DFT results

PBEsol run on trigonal AsIn3NSb (P3m1) (remark: doubtful: the result may have an error that comes from the set-up or the analysis) finished: mean distance from the In site to its first shell of neighbours = 2.565 Å
PBEsol run on monoclinic In3O6Sc (Cm) finished: mean distance from the In site to its first shell of neighbours = 2.144 Å
PBE run on monoclinic Al4In4NP7 (Cm) (remark: doubtful: the result may have an error that comes from the set-up or the analysis) finished: mean distance from the In site to its first shell of neighbours = 2.490 Å
rev-vdW-DF2 run on monoclinic BInN2 (Cm) finished: mean distance from the In site to its first shell of neighbours = 2.193 Å
r2SCAN run on monoclinic InN3ScY (Pm) finished: mean distance from the In site to its first shell of neighbours = 2.362 Å
PBE run on monoclinic GaInO3 (Cm) finished: mean distance from the In site to its first shell of neighbours = 2.132 Å
PBEsol run on monoclinic B4In2N3P3 (Cm) finished: mean distance from the In site to its first shell of neighbours = 2.169 Å